Simulation summary

According to r2SCAN, AuIn4Mg5 [P4/mmm] has a reflectance (λ = 450 nm) of 79 %, a reflectance (λ = 550 nm) of 83 %, a reflectance (λ = 633 nm) of 85 % and a reflectance (λ = 650 nm) of 85 %.

At the r2SCAN level, Au17Sr2 [R-3m] shows a reflectance (λ = 450 nm) of 45 %, a reflectance (λ = 550 nm) of 57 %, a reflectance (λ = 633 nm) of 74 % and a reflectance (λ = 650 nm) of 75 %.

At the r2SCAN level, Mg2Cu4Al3 [Cmce] shows a reflectance (λ = 450 nm) of 66 %, a reflectance (λ = 550 nm) of 54 %, a reflectance (λ = 633 nm) of 69 % and a reflectance (λ = 650 nm) of 71 %.

At the r2SCAN level, GaMgPd [Pnma] shows a reflectance (λ = 450 nm) of 45 %, a reflectance (λ = 550 nm) of 63 %, a reflectance (λ = 633 nm) of 69 % and a reflectance (λ = 650 nm) of 69 %.

At the r2SCAN level, CaCu3Mg2 [P63/mmc] shows a reflectance (λ = 450 nm) of 63 %, a reflectance (λ = 550 nm) of 69 %, a reflectance (λ = 633 nm) of 80 % and a reflectance (λ = 650 nm) of 80 %.

According to r2SCAN, B2Co5P [I4/mcm] has a reflectance (λ = 450 nm) of 45 %, a reflectance (λ = 550 nm) of 52 %, a reflectance (λ = 633 nm) of 55 % and a reflectance (λ = 650 nm) of 56 %.

At the r2SCAN level, In5Mg4Pt2 [P2/m] shows a reflectance (λ = 450 nm) of 77 %, a reflectance (λ = 550 nm) of 81 %, a reflectance (λ = 633 nm) of 82 % and a reflectance (λ = 650 nm) of 81 %.

At the r2SCAN level, Co4MgTb [F-43m] shows a reflectance (λ = 450 nm) of 55 %, a reflectance (λ = 550 nm) of 62 %, a reflectance (λ = 633 nm) of 66 % and a reflectance (λ = 650 nm) of 67 %.

At the r2SCAN level, Cu2Pt2Y [I4/mmm] shows a reflectance (λ = 450 nm) of 50 %, a reflectance (λ = 550 nm) of 51 %, a reflectance (λ = 633 nm) of 56 % and a reflectance (λ = 650 nm) of 57 %.

At the r2SCAN level, In3La2Zn5 [Ibam] shows a reflectance (λ = 450 nm) of 55 %, a reflectance (λ = 550 nm) of 54 %, a reflectance (λ = 633 nm) of 58 % and a reflectance (λ = 650 nm) of 58 %.

At the r2SCAN level, Ag4AuIn [C2/m] shows a reflectance (λ = 450 nm) of 67 %, a reflectance (λ = 550 nm) of 72 %, a reflectance (λ = 633 nm) of 85 % and a reflectance (λ = 650 nm) of 86 %.

According to r2SCAN, Sc6As3P2Se [C2/m] has a reflectance (λ = 450 nm) of 38 %, a reflectance (λ = 550 nm) of 40 %, a reflectance (λ = 633 nm) of 39 % and a reflectance (λ = 650 nm) of 38 %.

According to r2SCAN, MoPdTi4 [P4/mmm] has a reflectance (λ = 450 nm) of 54 %, a reflectance (λ = 550 nm) of 60 %, a reflectance (λ = 633 nm) of 62 % and a reflectance (λ = 650 nm) of 61 %.

According to r2SCAN, Pt2SnY2 [Cmmm] has a reflectance (λ = 450 nm) of 47 %, a reflectance (λ = 550 nm) of 52 %, a reflectance (λ = 633 nm) of 46 % and a reflectance (λ = 650 nm) of 45 %.

At the r2SCAN level, Si5Yb3 [P-62m] shows a reflectance (λ = 450 nm) of 53 %, a reflectance (λ = 550 nm) of 50 %, a reflectance (λ = 633 nm) of 48 % and a reflectance (λ = 650 nm) of 48 %.

At the r2SCAN level, Ca2Ge3Ni4P [P-4m2] shows a reflectance (λ = 450 nm) of 39 %, a reflectance (λ = 550 nm) of 50 %, a reflectance (λ = 633 nm) of 58 % and a reflectance (λ = 650 nm) of 60 %.

At the r2SCAN level, Pd3Zn8 [C2/m] shows a reflectance (λ = 450 nm) of 54 %, a reflectance (λ = 550 nm) of 60 %, a reflectance (λ = 633 nm) of 67 % and a reflectance (λ = 650 nm) of 68 %.

At the r2SCAN level, As2AuSn3 [Immm] shows a reflectance (λ = 450 nm) of 77 %, a reflectance (λ = 550 nm) of 78 %, a reflectance (λ = 633 nm) of 79 % and a reflectance (λ = 650 nm) of 79 %.

According to r2SCAN, SrAuZnGa2 [I-4m2] has a reflectance (λ = 450 nm) of 50 %, a reflectance (λ = 550 nm) of 57 %, a reflectance (λ = 633 nm) of 58 % and a reflectance (λ = 650 nm) of 58 %.

According to r2SCAN, BiCoSb [Pmn21] has a reflectance (λ = 450 nm) of 59 %, a reflectance (λ = 550 nm) of 55 %, a reflectance (λ = 633 nm) of 56 % and a reflectance (λ = 650 nm) of 56 %.

At the r2SCAN+rVV10 level, Ag2Bi4LaY [P4mm] shows a reflectance (λ = 450 nm) of 53 %, a reflectance (λ = 550 nm) of 51 %, a reflectance (λ = 633 nm) of 52 % and a reflectance (λ = 650 nm) of 51 %.

According to r2SCAN, Fe8Ni [I4/mmm] has a reflectance (λ = 450 nm) of 51 %, a reflectance (λ = 550 nm) of 55 %, a reflectance (λ = 633 nm) of 57 % and a reflectance (λ = 650 nm) of 58 %.

At the r2SCAN level, GaInSn4 [Immm] shows a reflectance (λ = 450 nm) of 85 %, a reflectance (λ = 550 nm) of 84 %, a reflectance (λ = 633 nm) of 84 % and a reflectance (λ = 650 nm) of 85 %.

According to r2SCAN, Ni4Sc2Zn3 [Cmce] has a reflectance (λ = 450 nm) of 55 %, a reflectance (λ = 550 nm) of 58 %, a reflectance (λ = 633 nm) of 62 % and a reflectance (λ = 650 nm) of 63 %.

At the r2SCAN level, CaYPd5P2 [P4/mmm] shows a reflectance (λ = 450 nm) of 52 %, a reflectance (λ = 550 nm) of 58 %, a reflectance (λ = 633 nm) of 61 % and a reflectance (λ = 650 nm) of 61 %.

At the r2SCAN level, AuPd5Se8 [F-43m] shows a reflectance (λ = 450 nm) of 56 %, a reflectance (λ = 550 nm) of 54 %, a reflectance (λ = 633 nm) of 55 % and a reflectance (λ = 650 nm) of 54 %.

According to r2SCAN, AsGaSc2 [Cmcm] has a reflectance (λ = 450 nm) of 43 %, a reflectance (λ = 550 nm) of 46 %, a reflectance (λ = 633 nm) of 47 % and a reflectance (λ = 650 nm) of 46 %.

According to r2SCAN, GaPt2Sc4Zn [R-3m] has a reflectance (λ = 450 nm) of 35 %, a reflectance (λ = 550 nm) of 31 %, a reflectance (λ = 633 nm) of 35 % and a reflectance (λ = 650 nm) of 39 %.

According to r2SCAN, PSi2Zr6 [P-62m] has a reflectance (λ = 450 nm) of 41 %, a reflectance (λ = 550 nm) of 55 %, a reflectance (λ = 633 nm) of 62 % and a reflectance (λ = 650 nm) of 61 %.

At the r2SCAN level, AuGaHf4N2 [P-6m2] shows a reflectance (λ = 450 nm) of 50 %, a reflectance (λ = 550 nm) of 53 %, a reflectance (λ = 633 nm) of 56 % and a reflectance (λ = 650 nm) of 57 %.

According to r2SCAN, AsNiZr2 [Amm2] has a reflectance (λ = 450 nm) of 44 %, a reflectance (λ = 550 nm) of 53 %, a reflectance (λ = 633 nm) of 52 % and a reflectance (λ = 650 nm) of 51 %.

At the r2SCAN level, V12RhSi3 [Pmmm] shows a reflectance (λ = 450 nm) of 59 %, a reflectance (λ = 550 nm) of 63 %, a reflectance (λ = 633 nm) of 64 % and a reflectance (λ = 650 nm) of 65 %.